Simulation summary

- Fe4As4Te3Se (P1): DFT-r2SCAN crystallographic density Dx 7.826 g/cm^3, mean NN distance 2.383 angstrom, unit-cell parameter a 6.046 angstrom, unit-cell parameter b 6.139 angstrom, cell length c 6.164 angstrom, average distance between Te and its 4 nearest neighbours 2.584 angstrom
- VMoSn3Te10 (Cm): DFT-PBEsol crystallographic density Dx 6.980 g/cm^3, mean NN distance 2.774 angstrom, unit-cell parameter a 14.63 angstrom, unit-cell parameter b 3.760 angstrom, cell length c 15.78 angstrom, angle between the a and c axes of the conventional cell 102.7 deg